Simulation summary

Sn3ZrO8 (#148) by rigid-ion Morse (force field) -> G_H 133.7 GPa, Hill Young's modulus E_H 338.6 GPa, ν_VRH 0.267, isotropic aggregate V_P 7.699 km s⁻¹, polycrystalline transverse sound velocity 4.342 km s⁻¹, Debye temperature derived from elastic moduli 642.2 K